| Crystal | Symmetry | Case | Method | Result |
|---|---|---|---|---|
| Ag₃AlIn₂Te₆ | C2, monoclinic | - | DFT-r2SCAN | lowest optical phonon at the zone centre (negative if imaginary) 31.03 cm⁻¹ |
| MgCdSn₂P₄ | I4̄, tetragonal | - | WC | theoretical smallest direct gap 0.793 eV |
| WGe₂ | I4/mmm, tetragonal | under uniaxial strain of +0.5% in the [110] direction | DFT-PBEsol | density of states within about 0.2 eV of the Fermi level 0.283 states/eV per atom; mean Fermi velocity 4.544 10⁵ m/s; energy relative to the unstrained cell 0.444 meV/atom; uniaxial stress, positive in tension 1.954 GPa |
| CdHgSTe | Pmm2, orthorhombic | (001) plane strained biaxially by -0.8% | r2SCAN+rVV10 | volume 29.5 Å³ per atom |